- amorphous Ga-Zn-O with Ga:Zn = 1:5, O atom (bonded to 4 Zn; 3.64 Å from the defect) at an O vacancy (charge +2; the missing O was bonded to 1 Ga and 2 Zn; nearest metals Ga at 2.4 Å, Zn at 2.7 Å, Zn at 2.7 Å, Zn at 2.7 Å and Zn at 2.8 Å): r2SCAN (remark: not checked against measurements; a learned potential made the glass; without the cell's charged background, about 0.2 eV higher per unit of positive charge; with the core hole its sign may differ) ΔE_B(O 1s, initial state) with respect to the pristine-film O average -0.13 eV, O 1s binding energy shift in the initial-state approximation, relative to the same atom without the defect -0.29 eV
- amorphous 1:3:2 indium-gallium-zinc oxide, O atom (bonded to 1 In, 2 Ga and 1 Zn; to 2 Ga and 1 Zn without the defect; 2.50 Å from the defect) at an O vacancy holding two H (charge 0; as two H on metals; the missing O was bonded to 2 Ga and 2 Zn; nearest metals Zn at 1.9 Å, Ga at 2.0 Å, Ga at 2.1 Å, Zn at 2.4 Å and Zn at 3.4 Å): r2SCAN (remark: not checked against measurements; a learned potential made the glass; with the core hole its sign may differ) ΔE_B(O 1s, initial state) with respect to the pristine-film O average 0.20 eV, O 1s binding energy shift in the initial-state approximation, relative to the same atom without the defect 0.03 eV
- amorphous 3:2:1 indium-gallium-zinc oxide, O atom (bonded to 1 In, 1 Ga and 1 Zn; 3.22 Å from the defect) at interstitial H (charge -1; as a hydroxyl; nearest metals Ga at 2.4 Å, In at 2.7 Å, Ga at 2.8 Å, Ga at 3.0 Å and Ga at 3.0 Å): r2SCAN (remark: not checked against measurements; a learned potential made the glass; metals trap two of the electrons, and in HSE06 such forms are almost never as stable as charge +1; without the cell's charged background, about 0.2 eV higher per unit of positive charge; with the core hole its sign may differ) ΔE_B(O 1s, initial state) with respect to the pristine-film O average -0.05 eV, O 1s binding energy shift in the initial-state approximation, relative to the same atom without the defect -0.15 eV
- amorphous In-Ga-O with In:Ga = 1:5, O atom (bonded to 2 Ga; to 1 In and 2 Ga without the defect; 3.98 Å from the defect) at an O vacancy (charge +2; the missing O was bonded to 1 In and 2 Ga; nearest metals Ga at 1.9 Å, In at 2.2 Å, Ga at 2.3 Å, Ga at 3.2 Å and Ga at 3.3 Å): r2SCAN (remark: not checked against measurements; a learned potential made the glass; without the cell's charged background, about 0.2 eV higher per unit of positive charge; with the core hole its sign may differ) ΔE_B(O 1s, initial state) with respect to the pristine-film O average -0.29 eV, O 1s binding energy shift in the initial-state approximation, relative to the same atom without the defect -0.02 eV
- amorphous Ga-Zn oxide (Ga:Zn = 1:2), O atom (bonded to 3 Ga; 3.63 Å from the defect) at an O vacancy holding two H (charge +2; as one H on metal and a hydroxyl; the missing O was bonded to 4 Zn; nearest metals Zn at 1.8 Å, Zn at 1.9 Å, Zn at 2.1 Å, Zn at 2.4 Å and Zn at 3.4 Å): r2SCAN (remark: not checked against measurements; a learned potential made the glass; without the cell's charged background, about 0.2 eV higher per unit of positive charge; with the core hole its sign may differ) ΔE_B(O 1s, initial state) with respect to the pristine-film O average 0.36 eV, O 1s binding energy shift in the initial-state approximation, relative to the same atom without the defect 0.01 eV
- amorphous Ga-Zn oxide (Ga:Zn = 2:1), O atom (bonded to 3 Ga; 2.57 Å from the defect) at interstitial H (charge -1; as H on metal; nearest metals Ga at 1.5 Å, Ga at 2.5 Å, Ga at 2.8 Å, Ga at 3.0 Å and Ga at 3.1 Å): r2SCAN (remark: not checked against measurements; a learned potential made the glass; usually not the lowest form at this charge; without the cell's charged background, about 0.2 eV higher per unit of positive charge; with the core hole its sign may differ) ΔE_B(O 1s, initial state) with respect to the pristine-film O average 0.50 eV, O 1s binding energy shift in the initial-state approximation, relative to the same atom without the defect -0.04 eV
- amorphous InGaZnO4 (cooled at 270 K/ps), O atom (bonded to 3 Ga and 1 Zn; 3.04 Å from the defect) at an O vacancy with one H 3.5 Å away (charge -1; as H on metal; the missing O was bonded to 1 In and 3 Zn; the metals nearest to the vacant site are In at 1.6 Å, In at 1.8 Å, Zn at 2.0 Å, Zn at 3.6 Å and In at 3.9 Å): r2SCAN (remark: not checked against measurements; a learned potential made the glass; metals trap two of the electrons, and in HSE06 such forms are almost never as stable as charge +1; includes a lasting rearrangement of the glass; without the cell's charged background, about 0.2 eV higher per unit of positive charge; with the core hole its sign may differ) ΔE_B(O 1s, initial state) with respect to the pristine-film O average 0.83 eV, O 1s binding energy shift in the initial-state approximation, relative to the same atom without the defect -0.07 eV
- amorphous 4:1:1 indium-gallium-zinc oxide, O atom (bonded to 4 In; 3.81 Å from the defect) (the lower in shift of 2 such) at an O vacancy holding one H (charge -1; as H on metal; the missing O was bonded to 1 In and 2 Ga; nearest metals Ga at 1.6 Å, In at 1.7 Å, Ga at 2.1 Å, In at 3.5 Å and In at 3.6 Å): r2SCAN (remark: not checked against measurements; a learned potential made the glass; it may ionize in a larger cell; metals trap two of the electrons, and in HSE06 such forms are almost never as stable as charge +1; without the cell's charged background, about 0.2 eV higher per unit of positive charge; with the core hole its sign may differ) ΔE_B(O 1s, initial state) with respect to the pristine-film O average 0.09 eV, O 1s binding energy shift in the initial-state approximation, relative to the same atom without the defect -0.04 eV
- amorphous In-Zn-O with In:Zn = 1:3, O atom (bonded to 4 Zn; 3.96 Å from the defect) at an O vacancy (charge 0; the missing O was bonded to 4 Zn; nearest metals Zn at 1.2 Å, Zn at 1.5 Å, Zn at 2.6 Å, Zn at 3.0 Å and Zn at 3.0 Å): r2SCAN (remark: not checked against measurements; a learned potential made the glass; it may ionize in a larger cell; includes a lasting rearrangement of the glass; with the core hole its sign may differ) ΔE_B(O 1s, initial state) with respect to the pristine-film O average 0.17 eV, O 1s binding energy shift in the initial-state approximation, relative to the same atom without the defect 0.19 eV
- amorphous In-Zn-O with In:Zn = 2:1, O atom (bonded to 4 In; 2.16 Å from the defect) at interstitial H (charge -1; as a hydroxyl; nearest metals Zn at 2.3 Å, In at 2.5 Å, In at 2.7 Å, In at 2.8 Å and In at 2.9 Å): r2SCAN (remark: not checked against measurements; a learned potential made the glass; it may ionize in a larger cell; metals trap two of the electrons, and in HSE06 such forms are almost never as stable as charge +1; without the cell's charged background, about 0.2 eV higher per unit of positive charge; with the core hole its sign may differ) ΔE_B(O 1s, initial state) with respect to the pristine-film O average -0.25 eV, O 1s binding energy shift in the initial-state approximation, relative to the same atom without the defect -0.41 eV
- amorphous 2:3:1 indium-gallium-zinc oxide, O atom (neighbours Ga at 1.94 Å (which has 4 O), Zn at 2.05 Å (4 O), In at 2.20 Å (6 O), In at 2.22 Å (5 O); 2.48 Å from the defect) at an O vacancy holding one H (charge -1; as H on metal; the missing O was bonded to 1 In and 2 Ga; nearest metals In at 1.8 Å, Ga at 1.8 Å, Ga at 2.4 Å, Zn at 2.8 Å and In at 2.9 Å): r2SCAN (remark: not checked against measurements; a learned potential made the glass; metals trap two of the electrons, and in HSE06 such forms are almost never as stable as charge +1; without the cell's charged background, about 0.2 eV higher per unit of positive charge; with the core hole its sign may differ) ΔE_B(O 1s, initial state) with respect to the pristine-film O average -0.45 eV, O 1s binding energy shift in the initial-state approximation, relative to the same atom without the defect -0.53 eV
- amorphous 1:2:1 indium-gallium-zinc oxide, O atom (bonded to 1 In and 2 Ga; 3.63 Å from the defect) at an O vacancy holding two H (charge 0; as two H on metals; the missing O was bonded to 1 In, 1 Ga and 1 Zn; nearest metals Zn at 1.8 Å, Ga at 2.1 Å, In at 2.6 Å, Ga at 3.1 Å and Ga at 3.2 Å): r2SCAN (remark: not checked against measurements; a learned potential made the glass; with the core hole its sign may differ) ΔE_B(O 1s, initial state) with respect to the pristine-film O average 0.28 eV, O 1s binding energy shift in the initial-state approximation, relative to the same atom without the defect -0.01 eV
- amorphous 2:1:3 indium-gallium-zinc oxide, O atom (bonded to 2 In and 1 Zn; 3.33 Å from the defect) at an O vacancy holding two H (charge +2; as one H on metal and a hydroxyl; the missing O was bonded to 3 In and 1 Zn; nearest metals In at 2.1 Å, In at 2.1 Å, Zn at 2.5 Å, In at 2.6 Å and Zn at 3.2 Å): r2SCAN (remark: not checked against measurements; a learned potential made the glass; without the cell's charged background, about 0.2 eV higher per unit of positive charge; with the core hole its sign may differ) ΔE_B(O 1s, initial state) with respect to the pristine-film O average 0.56 eV, O 1s binding energy shift in the initial-state approximation, relative to the same atom without the defect 0.37 eV
- amorphous Ga-Zn-O with Ga:Zn = 1:1, O atom (bonded to 3 Ga and 1 Zn; 3.84 Å from the defect) at an O vacancy (charge +2; the missing O was bonded to 2 Ga and 1 Zn; nearest metals Zn at 1.8 Å, Ga at 2.0 Å, Ga at 2.4 Å, Ga at 3.0 Å and Zn at 3.2 Å): r2SCAN (remark: not checked against measurements; a learned potential made the glass; without the cell's charged background, about 0.2 eV higher per unit of positive charge; with the core hole its sign may differ) ΔE_B(O 1s, initial state) with respect to the pristine-film O average 0.49 eV, O 1s binding energy shift in the initial-state approximation, relative to the same atom without the defect 0.37 eV
- amorphous Ga2O3, O atom (bonded to 3 Ga; 3.15 Å from the defect) at interstitial H (charge -1; as a hydroxyl; nearest metals Ga at 2.4 Å, Ga at 2.4 Å, Ga at 2.9 Å, Ga at 3.3 Å and Ga at 3.4 Å): r2SCAN (remark: not checked against measurements; a learned potential made the glass; metals trap two of the electrons; includes a lasting rearrangement of the glass; without the cell's charged background, about 0.2 eV higher per unit of positive charge; with the core hole its sign may differ) ΔE_B(O 1s, initial state) with respect to the pristine-film O average 0.78 eV, O 1s binding energy shift in the initial-state approximation, relative to the same atom without the defect 0.19 eV
- amorphous 1:4:1 indium-gallium-zinc oxide, O atom (bonded to 1 In, 1 Ga and 1 Zn; 2.68 Å from the defect) at interstitial H (charge -1; as a hydroxyl; nearest metals Ga at 2.4 Å, Ga at 2.7 Å, In at 2.8 Å, In at 3.0 Å and Ga at 3.1 Å): r2SCAN (remark: not checked against measurements; a learned potential made the glass; metals trap two of the electrons, and in HSE06 such forms are almost never as stable as charge +1; without the cell's charged background, about 0.2 eV higher per unit of positive charge; with the core hole its sign may differ) ΔE_B(O 1s, initial state) with respect to the pristine-film O average -0.63 eV, O 1s binding energy shift in the initial-state approximation, relative to the same atom without the defect -0.21 eV
- amorphous 3:1:1 indium-gallium-zinc oxide, O atom (bonded to 3 In; 2.94 Å from the defect) at an O vacancy with one H 3.9 Å away (charge +1; as H on metal; the missing O was bonded to 1 In and 3 Zn; the metals nearest to the vacant site are Zn at 2.0 Å, Zn at 2.1 Å, Zn at 2.4 Å, In at 2.5 Å and In at 3.0 Å): r2SCAN (remark: not checked against measurements; a learned potential made the glass; without the cell's charged background, about 0.2 eV higher per unit of positive charge; with the core hole its sign may differ) ΔE_B(O 1s, initial state) with respect to the pristine-film O average -0.37 eV, O 1s binding energy shift in the initial-state approximation, relative to the same atom without the defect -0.10 eV
- amorphous In-Ga oxide (In:Ga = 2:1), O atom (bonded to 3 In and 1 Ga; 2.69 Å from the defect) at an O vacancy holding one H (charge -1; as H on metal; the missing O was bonded to 2 In and 2 Ga; nearest metals In at 1.9 Å, Ga at 2.1 Å, In at 2.2 Å, Ga at 2.3 Å and Ga at 3.4 Å): r2SCAN (remark: not checked against measurements; a learned potential made the glass; it may ionize in a larger cell; metals trap two of the electrons, and in HSE06 such forms are almost never as stable as charge +1; includes a lasting rearrangement of the glass; without the cell's charged background, about 0.2 eV higher per unit of positive charge; with the core hole its sign may differ) ΔE_B(O 1s, initial state) with respect to the pristine-film O average 0.33 eV, O 1s binding energy shift in the initial-state approximation, relative to the same atom without the defect 0.20 eV
- amorphous In-Ga-O with In:Ga = 3:1, O atom (bonded to 2 In; to 3 In without the defect; 1.59 Å from the defect) at interstitial H (charge -1; as a hydroxyl; nearest metals In at 2.6 Å, In at 2.6 Å, In at 2.9 Å, In at 3.2 Å and In at 3.5 Å): r2SCAN (remark: not checked against measurements; a learned potential made the glass; metals trap two of the electrons, and in HSE06 such forms are almost never as stable as charge +1; without the cell's charged background, about 0.2 eV higher per unit of positive charge; with the core hole its sign may differ) ΔE_B(O 1s, initial state) with respect to the pristine-film O average -0.76 eV, O 1s binding energy shift in the initial-state approximation, relative to the same atom without the defect -0.44 eV
- amorphous 3:1:2 indium-gallium-zinc oxide, O atom (bonded to 1 In, 1 Ga and 2 Zn; 2.90 Å from the defect) at an O vacancy holding one H (charge -1; as H on metal; the missing O was bonded to 3 In; nearest metals In at 1.9 Å, In at 2.2 Å, In at 2.2 Å, Zn at 3.5 Å and Zn at 3.5 Å): r2SCAN (remark: not checked against measurements; a learned potential made the glass; it may ionize in a larger cell; metals trap two of the electrons, and in HSE06 such forms are almost never as stable as charge +1; includes a lasting rearrangement of the glass; without the cell's charged background, about 0.2 eV higher per unit of positive charge; with the core hole its sign may differ) ΔE_B(O 1s, initial state) with respect to the pristine-film O average 0.50 eV, O 1s binding energy shift in the initial-state approximation, relative to the same atom without the defect 0.10 eV
- amorphous In-Ga-O with In:Ga = 1:1, O atom (bonded to 3 In and 1 Ga; 3.93 Å from the defect) at interstitial H (charge +1; as a hydroxyl; nearest metals In at 2.5 Å, Ga at 2.5 Å, Ga at 2.7 Å, Ga at 3.1 Å and Ga at 3.1 Å): r2SCAN (remark: not checked against measurements; a learned potential made the glass; includes a lasting rearrangement of the glass; without the cell's charged background, about 0.2 eV higher per unit of positive charge; with the core hole its sign may differ) ΔE_B(O 1s, initial state) with respect to the pristine-film O average 0.17 eV, O 1s binding energy shift in the initial-state approximation, relative to the same atom without the defect 0.00 eV
- amorphous 10:1:1 indium-gallium-zinc oxide, O atom (bonded to 2 In and 1 Ga; 3.23 Å from the defect) at an O vacancy holding two H (charge 0; as two H on metals; the missing O was bonded to 2 Ga and 1 Zn; nearest metals Ga at 1.6 Å, Ga at 2.1 Å, Zn at 2.1 Å, Ga at 3.2 Å and In at 3.5 Å): r2SCAN (remark: not checked against measurements; a learned potential made the glass; includes a lasting rearrangement of the glass; with the core hole its sign may differ) ΔE_B(O 1s, initial state) with respect to the pristine-film O average -0.60 eV, O 1s binding energy shift in the initial-state approximation, relative to the same atom without the defect -0.58 eV
- amorphous In-Zn-O with In:Zn = 1:5, O atom (neighbours Zn at 1.95 Å (which has 4 O), Zn at 2.02 Å (4 O), Zn at 2.03 Å (4 O), Zn at 2.34 Å (3 O); 2.5 Å from the defect) at an O vacancy holding one H (charge -1; as H on metal; the missing O was bonded to 1 In and 3 Zn; nearest metals Zn at 1.7 Å, Zn at 1.9 Å, In at 2.1 Å, Zn at 2.6 Å and Zn at 2.9 Å): r2SCAN (remark: not checked against measurements; a learned potential made the glass; it may ionize in a larger cell; metals trap two of the electrons, and in HSE06 such forms are almost never as stable as charge +1; without the cell's charged background, about 0.2 eV higher per unit of positive charge; with the core hole its sign may differ) ΔE_B(O 1s, initial state) with respect to the pristine-film O average -0.28 eV, O 1s binding energy shift in the initial-state approximation, relative to the same atom without the defect -0.57 eV
- amorphous In-Zn oxide (In:Zn = 1:2), O atom (bonded to 3 In and 1 Zn; 3.67 Å from the defect) at an O vacancy (charge 0; the missing O was bonded to 2 In and 2 Zn; nearest metals In at 1.7 Å, Zn at 2.1 Å, Zn at 2.4 Å, In at 2.6 Å and Zn at 3.2 Å): r2SCAN (remark: not checked against measurements; a learned potential made the glass; it may ionize in a larger cell; with the core hole its sign may differ) ΔE_B(O 1s, initial state) with respect to the pristine-film O average -0.17 eV, O 1s binding energy shift in the initial-state approximation, relative to the same atom without the defect -0.16 eV
- amorphous In-Ga-O with In:Ga = 1:2, O atom (bonded to 1 In and 3 Ga; 3.71 Å from the defect) at interstitial H (charge -1; as H on metal; nearest metals Ga at 1.5 Å, Ga at 2.5 Å, Ga at 3.0 Å, Ga at 3.1 Å and Ga at 3.3 Å): r2SCAN (remark: not checked against measurements; a learned potential made the glass; usually not the lowest form at this charge; without the cell's charged background, about 0.2 eV higher per unit of positive charge; with the core hole its sign may differ) ΔE_B(O 1s, initial state) with respect to the pristine-film O average -0.36 eV, O 1s binding energy shift in the initial-state approximation, relative to the same atom without the defect -0.33 eV
- amorphous In-Zn-O with In:Zn = 5:1, O atom (bonded to 3 In; to 4 In without the defect; 2.79 Å from the defect) at an O vacancy holding one H (charge +1; as H on metal; the missing O was bonded to 4 In; nearest metals In at 2.0 Å, In at 2.3 Å, In at 2.5 Å, In at 2.9 Å and Zn at 3.4 Å): r2SCAN (remark: not checked against measurements; a learned potential made the glass; without the cell's charged background, about 0.2 eV higher per unit of positive charge; with the core hole its sign may differ) ΔE_B(O 1s, initial state) with respect to the pristine-film O average 0.18 eV, O 1s binding energy shift in the initial-state approximation, relative to the same atom without the defect -0.17 eV
- amorphous In-Zn-O with In:Zn = 1:1, O atom (bonded to 3 In; to 4 In without the defect; 3.28 Å from the defect) at an O vacancy (charge +2; the missing O was bonded to 4 In; nearest metals In at 2.3 Å, In at 2.5 Å, In at 2.7 Å, In at 2.8 Å and Zn at 3.1 Å): r2SCAN (remark: not checked against measurements; a learned potential made the glass; includes a lasting rearrangement of the glass; without the cell's charged background, about 0.2 eV higher per unit of positive charge; with the core hole its sign may differ) ΔE_B(O 1s, initial state) with respect to the pristine-film O average -0.32 eV, O 1s binding energy shift in the initial-state approximation, relative to the same atom without the defect 0.11 eV